With DFT (r2SCAN), we obtain for the Cr(Al) defect in w-aluminium nitride (uncharged, 3 unpaired e⁻) a Cr off-site displacement Δr of 0.08 Å. With DFT (r2SCAN), we obtain for the Cr(Ga) defect in α-gallium mononitride (uncharged, 3 unpaired e⁻) a Cr off-site displacement Δr of 0.07 Å.